First-principles data

At the HSE level, Bi substituting for Ti in TiAu4 in C2/m (1 in 6) (remark: doubtful: it includes the strain energy of another functional's geometry) shows a substitution energy E<sub>sub</sub> of 2.2 eV.
According to SevenNet-0 (machine-learned potential), Pb substituting for Tl (site 1 of 2) in CsRbTl2I4 in P2/m (1 in 8) has a substitution energy E<sub>sub</sub> of 0.3 eV.
At the r2SCAN+rVV10 level, the Au<sub>Fe</sub> defect in fcc Fe in Fm-3m, no. 225 (1 in every 27 substituted) shows a substitution energy E<sub>sub</sub> of 0.2 eV.
According to SevenNet-l3i5 (machine-learned potential), the Cd<sub>In</sub> defect (next to 2 As and 2 Sb) in In<sub>3</sub>GaAs<sub>3</sub>Sb in Pm, no. 6 (1 in every 12 substituted) has a substitution energy E<sub>sub</sub> of 0.0 eV.
According to HSE, the Sc<sub>Y</sub> defect in La-Y-Ir-Cu compound LaY<sub>2</sub>Ir<sub>7</sub>Cu<sub>2</sub> in C2/m, no. 12 (1 in every 6 substituted) has a substitution energy E<sub>sub</sub> of 0.2 eV.
According to r2SCAN+SOC, the Sb<sub>S</sub> defect (site 1 of 6) in niobium tungsten molybdenum sulfide NbWMoS<sub>6</sub> in P3m1, no. 156 (1 in every 24 substituted) (remark: doubtful: it includes the strain energy of another functional's geometry) has a substitution energy E<sub>sub</sub> of 2.2 eV.
At the r2SCAN+rVV10 level, the Pb<sub>In</sub> defect (9-fold site) in lanthanum indium oxide La<sub>5</sub>In<sub>3</sub>O in Fmmm, no. 69 (1 in every 12 substituted) shows a substitution energy E<sub>sub</sub> of -0.5 eV.
According to SevenNet-l3i5 (machine-learned potential), the Li<sub>Cd</sub> defect in Cu<sub>2</sub>CdGeSe<sub>4</sub> in Pc, no. 7 (1 in every 4 substituted) has a substitution energy E<sub>sub</sub> of -0.8 eV.